{"compound": "hexagonal ScNi6Zn", "space_group": "P-6m2, #187", "method": "DFT (r2SCAN)", "magnetic moment [μB per atom]": 0.23}
{"compound": "monoclinic C5H14ClN3", "space_group": "P2_1/c, #14", "method": "HSE06+D3", "shortest distance from Cl to its first shell of neighbours [Å]": 2.178}
{"compound": "KMg4As3", "space_group": "P4/mmm", "method": "PET-OMat-S (machine-learned potential)", "volume [Å³ per atom]": 26.0}
{"compound": "monoclinic Al3P2As", "space_group": "C2/m, #12", "system": "ordered variant in C2/m", "method": "BEEF-vdW", "volume [Å³ per atom]": 17.0}
{"compound": "Ti3VN4", "space_group": "Cmmm", "system": "-2.25% biaxial strain in the (001) plane", "method": "rSCAN", "density of states within about 0.2 eV of the Fermi level [states/eV per atom]": 0.454}
{"compound": "tetragonal CaLaSe2", "space_group": "P4/mmm, #123", "system": "(001)-plane biaxial strain: +0.75%", "method": "DFT (r2SCAN)", "volume [Å³ per atom]": 27.8}
{"compound": "cubic Cd3PbSe4", "space_group": "Pm-3m, #221", "system": "in the Cd3PbS4 lattice", "method": "hybrid DFT (HSE06)", "density of states within about 0.2 eV of the Fermi level [states/eV per atom]": 0.096}
{"compound": "Pb6GeSi5", "space_group": "P3m1", "method": "PET-MAD-S 1.6 (machine-learned potential)", "bulk modulus [GPa]": 46}